Simulation summary

- tetragonal Co4 Ti5 V1 [P4/mmm, no. 123]: r2SCAN meta-GGA density of states at the Fermi level 0.70 per eV per atom
- tetragonal Mg1 Pd9 Ta2 [I4/mmm, no. 139]: r2SCAN meta-GGA density of states at the Fermi level 0.25 per eV per atom
- Y5Ni2Zn [I4/mcm]: r2SCAN meta-GGA density of states at the Fermi level 0.94 per eV per atom
- tetragonal Al4 Cu3 In1 La2 [P-4m2, no. 115]: r2SCAN meta-GGA density of states at the Fermi level 0.40 per eV per atom
- monoclinic Cl6 Se2 Tl1 [C2/c, no. 15]: r²SCAN+rVV10 density of states at the Fermi level 0.24 per eV per atom
- La4IrAu2 [C2/m]: r2SCAN meta-GGA density of states at the Fermi level 0.88 per eV per atom
- RhGa12Al6 [P-1]: r2SCAN meta-GGA density of states at the Fermi level 0.31 per eV per atom
- hexagonal SrGa2 (strontium digallide) [P6/mmm, no. 191]: r2SCAN meta-GGA density of states at the Fermi level 0.38 per eV per atom
- hexagonal Nb1 Ni1 P2 [P63/mmc, no. 194]: r2SCAN meta-GGA density of states at the Fermi level 0.39 per eV per atom
- Sc2FeCuC [P4/mmm]: r2SCAN meta-GGA density of states at the Fermi level 0.35 per eV per atom
- PtAl3 [P21/m]: r2SCAN meta-GGA density of states at the Fermi level 0.24 per eV per atom
- cubic Co1 Fe1 Sc1 Ti1 [F-43m, no. 216]: r2SCAN meta-GGA density of states at the Fermi level 0.27 per eV per atom